Calculated properties

tetragonal Er₂MgGe₂ [P4/mbm]; r2SCAN; resistivity ρ at 300 K: 32 uOhm cm
tetragonal ScSn₂ [I4₁/amd]; PBEsol + spin-orbit coupling; resistivity ρ at 300 K: 29 uOhm cm